| compound | space group | theory | remark | formation energy [eV/atom] |
|---|---|---|---|---|
| SnGeSb<sub>3</sub>O<sub>10</sub> | C2 | DFT (PBEsol) | - | -1.44 |
| LuAlSi | Cmcm | optB88-vdW | doubtful: it includes the strain energy of another functional's geometry | -0.57 |
| Gd<sub>3</sub>YSc<sub>4</sub>O<sub>12</sub> | Pm | SevenNet-l3i5+D3(BJ) (machine-learned potential) | - | -3.62 |
| CoAl<sub>6</sub>Si<sub>2</sub> | P-62m | optB86b-vdW | doubtful: it includes the strain energy of another functional's geometry | -0.17 |
| Sc<sub>4</sub>Ni<sub>3</sub>PtSe<sub>14</sub> | R-3m | mBEEF | doubtful: it includes the strain energy of another functional's geometry | -0.84 |
| ordered InGa<sub>0.5</sub>Al<sub>0.5</sub>Se<sub>3</sub> | C2/c | DFT (r2SCAN) | - | -0.73 |
| In<sub>2</sub>Al<sub>2</sub>BAs<sub>5</sub> | R3m | hybrid DFT (HSE06) | doubtful: it includes the strain energy of another functional's geometry | -0.20 |
| Ti<sub>6</sub>Rh<sub>7</sub>Al<sub>16</sub> | Fm-3m | MS1 | doubtful: it includes the strain energy of another functional's geometry | -0.81 |
| MgAc<sub>2</sub>O<sub>4</sub> | I4/mmm | hybrid DFT (HSE06) | - | -3.22 |
| In<sub>6</sub>P<sub>4</sub>SbAs | Pm | r²SCAN+D4 | doubtful: it includes the strain energy of another functional's geometry | -0.32 |
| PoBiBr | P3m1 | r²SCAN+D3(BJ) | - | -0.60 |
| Rb2Tl3AgO2S | Pmm2 | MACE-MPA-0 (machine-learned potential) | - | -0.60 |